| compound | space group | case | functional | remark | defect formation energy [eV] |
|---|---|---|---|---|---|
| AlAg3 | Pm-3m | neutral Al vacancy, 32-atom cell, Al-rich | PBE | doubtful | 0.65 |
| Ruddlesden–Popper Sr3Ti2O7 | I4/mmm | neutral missing O atom (site 3 of 3), 48-atom cell, from the pure elements | PBE | - | 4.94 |
| Ga8Se7S | P3m1 | neutral antisite S on the Ga sublattice (site 8 of 8), 48-atom cell, from the pure elements | PET-OMat-S+D3(BJ) (machine-learned potential) | - | 2.13 |
| MgZn2S2Se | P3m1 | neutral Mg self-interstitial, 24-atom cell, from the pure elements | revTPSS | doubtful: it includes the strain energy of another functional's geometry | 1.59 |
| BaTiO3 | Amm2 | neutral O interstitial, 30-atom cell, from the pure elements | revPBE | doubtful: it includes the strain energy of another functional's geometry | 1.68 |
| SnGa4Se7 | Pc | neutral antisite Sn on the Se sublattice (site 6 of 7), 24-atom cell, from the pure elements | SCAN | doubtful: it includes the strain energy of another functional's geometry | 2.31 |
| Hf8N5 | P-4m2 | neutral Hf vacancy (site 2 of 4), 26-atom cell, Hf-rich | AM05 | doubtful: it includes the strain energy of another functional's geometry | 3.21 |
| Ba3HfTi2O9 | Cmm2 | neutral Cu interstitial, 30-atom cell, from the pure elements | r2SCAN | doubtful: it includes the strain energy of another functional's geometry | 5.26 |
| SnSiGe2 | R3m | neutral antisite Si on the Ge sublattice (next to 3 Si and 1 Sn), 28-atom cell, from the pure elements | PET-OMAD-S (machine-learned potential) | - | 0.14 |
| ZrGeSb | P4/nmm | neutral Zr self-interstitial, 24-atom cell, from the pure elements | PW91 | doubtful: it includes the strain energy of another functional's geometry | 2.91 |
| HfZrTi2N4 | Pmmm | neutral antisite Hf on the Zr sublattice, 32-atom cell, from the pure elements | PBEsol | - | -0.05 |
| ReO3-type WO3 | - | neutral interstitial Ar, 32-atom cell, O-rich | PBEsol | - | 1.77 |
| Pt2Pd | P-3m1 | neutral antisite Pd on the Pt sublattice, 27-atom cell, Pd-rich | MACE-MPA-0 (machine-learned potential) | - | -0.07 |
| MgInAlO4 | Imma | neutral O self-interstitial, 28-atom cell, from the pure elements | PBEsol | - | 1.05 |
| Sn2Si3C4Ge | Cm | neutral antisite Ge on the C sublattice (site 3 of 4), 30-atom cell, from the pure elements | AM05 | doubtful: it includes the strain energy of another functional's geometry | -0.12 |
| Ti | P6/mmm | neutral Ti self-interstitial, 36-atom cell, from the pure elements | r2SCAN | - | 4.17 |
| Mg3ZnO4 | Pm-3m | neutral missing O atom (next to 6 Mg), 32-atom cell, from the pure elements | MACE-MPA-0 (machine-learned potential) | - | 7.46 |
| TiN | - | neutral interstitial O, 32-atom cell, N-rich | PBE | - | 2.38 |
| InGaCuO4 | R3m | neutral missing In atom, 28-atom cell, from the pure elements | r2SCAN | doubtful: it includes the strain energy of another functional's geometry | 6.71 |
| CdHg3Se4 | P-42m | neutral Cd self-interstitial, under -0.5% of biaxial strain in the (001) plane, 32-atom cell, from the pure elements | PBEsol | - | 0.85 |
| In2GaAlO6 | P1 | neutral Ga-on-In antisite (4-fold site), 30-atom cell, from the pure elements | SevenNet-l3i5+D3(BJ) (machine-learned potential) | - | -1.25 |
| LuCu5 | F-43m | neutral missing Lu atom, 24-atom cell, Lu-rich | r2SCAN | - | 3.55 |
| Ga4Al3As7 | Cm | neutral missing Al atom (site 1 of 3), 42-atom cell, from the pure elements | SevenNet-l3i5 (machine-learned potential) | - | 2.41 |
| Na2MgSiO4 | Pc | neutral missing O atom (site 2 of 4), 32-atom cell, from the pure elements | WC | doubtful: it includes the strain energy of another functional's geometry | 6.07 |